Computed values

formula & space group & method & result \\
\hline
YHSe & P-6m2, No. 187 & r2SCAN & mean Bader charge (Y) 1.92 e; mean Bader charge (H) -0.64 e; mean Bader charge (Se) -1.28 e \\
Na5MoO4N & Cmcm, No. 63 & r2SCAN & mean Bader charge (Na) 0.86 e; mean Bader charge (Mo) 2.50 e; mean Bader charge (O) -1.36 e; mean Bader charge (N) -1.37 e \\
Zn4B2O7 & C2 & r2SCAN & mean Bader charge (Zn) 1.34 e; mean Bader charge (B) 2.41 e; mean Bader charge (O) -1.45 e \\
W3Cr4 & I4/mmm, No. 139 & r2SCAN & mean Bader charge (W) -0.32 e; mean Bader charge (Cr) 0.24 e \\
AgInTeSe & I212121 & r²SCAN+rVV10 & mean Bader charge (Ag) 0.24 e; mean Bader charge (In) 0.98 e; mean Bader charge (Te) -0.48 e; mean Bader charge (Se) -0.74 e \\
Pd8Ge2Si & C2/m & r2SCAN & mean Bader charge (Pd) -0.24 e; mean Bader charge (Ge) 0.50 e; mean Bader charge (Si) 0.93 e \\
C8H6Cl3NO & Pc, No. 7 & r²SCAN+rVV10 & mean Bader charge (C) 0.29 e; mean Bader charge (H) 0.15 e; mean Bader charge (O) -1.25 e; mean Bader charge (N) -1.34 e; mean Bader charge (Cl) -0.22 e \\
SrCoPH & P4/nmm, No. 129 & r2SCAN & mean Bader charge (Sr) 1.45 e; mean Bader charge (Co) 0.13 e; mean Bader charge (P) -0.84 e; mean Bader charge (H) -0.74 e \\
PdCu3Al4 & P4/mmm & r2SCAN & mean Bader charge (Pd) -1.94 e; mean Bader charge (Cu) -1.44 e; mean Bader charge (Al) 1.57 e \\
MgGeP2 & P-4m2 & r2SCAN & mean Bader charge (Mg) 1.62 e; mean Bader charge (Ge) 0.79 e; mean Bader charge (P) -1.20 e \\
Mg3Mn2O8 & Cmce & r²SCAN+U & mean Bader charge (Mg) 1.76 e; mean Bader charge (Mn) 2.03 e; mean Bader charge (O) -1.17 e \\
TlWH2Cl8 & P-1 & r²SCAN+U+rVV10 & mean Bader charge (Tl) 0.83 e; mean Bader charge (W) 2.38 e; mean Bader charge (H) 0.37 e; mean Bader charge (Cl) -0.50 e \\
Tb5S7 & C2/m, No. 12 & r2SCAN & mean Bader charge (Tb) 1.91 e; mean Bader charge (S) -1.36 e \\
FeCoPt2 & P4/mmm, No. 123 & r2SCAN & mean Bader charge (Fe) 0.87 e; mean Bader charge (Co) 0.51 e; mean Bader charge (Pt) -0.69 e \\
AgZn4Al & F-43m, No. 216 & r2SCAN & mean Bader charge (Ag) -0.23 e; mean Bader charge (Zn) -0.10 e; mean Bader charge (Al) 0.63 e \\
YbAuSn & Imm2, No. 44 & r2SCAN & mean Bader charge (Yb) 1.43 e; mean Bader charge (Au) -1.20 e; mean Bader charge (Sn) -0.22 e \\